First-principles data

formula & case & functional & remark & E_ads before reaction (negative = bound) [eV] & reaction energy from separated reactants to separated products [eV] \\
\hline
Si(100)-(2×1), with one H on each dimer atom & reaction Si-H* + Mo(NtBu)2(NMe2)2 → Si-Mo(NtBu)2(NMe2)* + HNMe2 (ligand exchange on a hydrogen-ended surface), 1.18 nm² cell & RPBE//r2SCAN+rVV10 & not checked against measurements & 0.63 & 0.44 \\